| Crystal | Symmetry | Case | expt. | Theory | Remark | Calculated E_gap [eV] |
|---|---|---|---|---|---|---|
| BeCu2Cl4 | I-42m | at 8 GPa | - | r²SCAN+rVV10 | - | 3.0 |
| Ga2Al3As2Sb3 | R3m | at 1.5 GPa | - | HSE12s | - | 1.2 |
| TiZrW2N4 | Amm2 | - | - | HSE06 | - | 0.0 |
| HfAg5 | P4/mmm | - | - | HISS | - | 0.0 |
| Ca2LaFeO6 | Fm-3m | - | - | r²SCAN+SOC | not the ground state | 0.9 |
| AlB2N3 | I-4m2 | biaxially strained by +0.75% in the (110) plane | - | PBEsol+D3(BJ) | - | 2.9 |
| CoNi2Ga | P4/mmm | uniaxially strained by -3% along [001] | - | r²SCAN+rVV10 | - | 0.0 |
| RbNaCdTe2 | I-4m2 | - | - | r²SCAN+D3(BJ) | - | 1.6 |
| BaSr2CaSe3S | Pm | - | - | r²SCAN | - | 2.5 |
| In2AlN3 | I-4m2 | -0.75% biaxial strain in the (001) plane | - | GW (G0W0@r²SCAN) | - | 1.4 |
| Nb2Ge | P-62m | - | Nb2Ge (phase not stated): band gap 0 eV (a metal, no gap) | LDA | - | 0.0 |
| TaCuAl | P-62m | fixed TaIrAl cell | - | HSE06 | - | 0.0 |